Simulation summary

[r2SCAN+rVV10] V_O near the SiO2/GaN interface on the polar faces of GaN, 3.0 Å into the amorphous SiO2 from interface 1, the Ga face, (0001), of GaN against SiO2, total charge 0, reaction: among the atoms of Si-Si + a free H atom, a step that breaks Ga-O and forms Si-H (remark: one path at one site in one model; a more direct path may be much lower; a doubtful saddle; no saddle lies above both ends; not checked against measurements): relative energy of the transition state, referenced to the neutral site plus a free H atom = -1.31 eV